First-principles data

PBEsol gives W2Al3 (I4/mmm) (using the Ru2Al3 cell parameters) a DOS within ~0.2 eV of E_F of 0.755 states/eV per atom, a polarization-averaged intraband plasma energy of 5.760 eV, a Drude plasma frequency for light polarized in the basal plane of 6.164 eV, an intraband plasma frequency ω_p (E ∥ c) of 4.853 eV, a ρ_0λ averaged over transport directions of 7.361 10⁻¹⁶ Ω m² and an in-plane ρλ product of 6.391 10⁻¹⁶ Ω m².
rSCAN gives hcp Tc (P6_3/mmc) a DOS within ~0.2 eV of E_F of 0.915 states/eV per atom and an average Fermi velocity of 5.365 10⁵ m/s.